Computed values

SOGGA run on LaC (I-43m) finished: average DOS within approximately ±0.2 eV of the Fermi level = 1.033 states/eV per atom
Stillinger-Weber (force field) run on ZnHg4S5 (I-4m2), -0.5% uniaxial strain along [100] (remark: without LO-TO splitting) finished: highest-frequency Γ mode without LO–TO splitting = 431 cm^-1